Compound; Space group; System; Method; Remark; Result
Pd; Im-3m; -; HSE06 hybrid DFT; -; density of states within about 0.4 eV of the Fermi energy 0.911 states/eV per atom
In2AlGaN3As; P3m1; 1 + 1 superlattice; DFT (PBEsol); -; density of states within about 0.4 eV of the Fermi energy 0.085 states/eV per atom
Nb2S; P4/nmm; -; DFT-LDA; -; density of states within about 0.4 eV of the Fermi energy 0.598 states/eV per atom
Zn4Au6NbTa; P4/mmm; superlattice with 2/2 periodicity; r2SCAN meta-GGA; -; density of states within about 0.4 eV of the Fermi energy 0.385 states/eV per atom
Y3ZrIr2Rh2; P4/mmm; 4 + 4 superlattice; DFT (PBEsol); doubtful: differences from other cells or methods may come from unequal k-meshes, smearings or other settings; density of states within about 0.4 eV of the Fermi energy 0.483 states/eV per atom
Au2CuLa; Cmcm; -; HSE06 hybrid DFT; -; density of states within about 0.4 eV of the Fermi energy 0.388 states/eV per atom
Rh3GdC; Pm-3m; -; MS-B86bl; -; "density of states within about 0.4 eV of the Fermi energy 0.291 states/eV per atom; spin polarisation in the vicinity of the Fermi level 1.20 %; maximum site-projected spin moment 6.859 μB"
VCoSe3; P21/m; -; r2SCAN meta-GGA; -; density of states within about 0.4 eV of the Fermi energy 0.564 states/eV per atom
InAgCu2; Pmmn; -; DFT (PBEsol); -; density of states within about 0.4 eV of the Fermi energy 0.283 states/eV per atom
BaCaHg2Ge2; P-3m1; 1 + 1 superlattice; r2SCAN-L; -; density of states within about 0.4 eV of the Fermi energy 0.199 states/eV per atom
Sn3Se; Pmm2; -; PBEsol+D3(BJ)+SOC; -; density of states within about 0.4 eV of the Fermi energy 0.446 states/eV per atom
Y6AsPTe4; P2/m; superlattice with 1/1 periodicity; revTPSS; -; density of states within about 0.4 eV of the Fermi energy 0.484 states/eV per atom
ordered TiSe0.5S0.5; P-6m2; superlattice with 1/1 periodicity; PBEsol+SOC; -; density of states within about 0.4 eV of the Fermi energy 0.382 states/eV per atom
AuPt8NiRu2; Pmm2; superlattice with 1/1 periodicity; HSE06 hybrid DFT; -; "density of states within about 0.4 eV of the Fermi energy 0.565 states/eV per atom; spin polarisation in the vicinity of the Fermi level -15.95 %; maximum site-projected spin moment 2.271 μB"
FeN2; Pnnm; -; DFT-LDA; -; density of states within about 0.4 eV of the Fermi energy 0.874 states/eV per atom
AuSn; P6/mmm; superlattice with 4/4 periodicity; r2SCAN-L; -; density of states within about 0.4 eV of the Fermi energy 0.385 states/eV per atom